{"compound": "trigonal RhLiRbF₆", "space_group": "P312, no. 149", "method": "DFT (LDA)", "V/N [Å³/atom]": 15.0}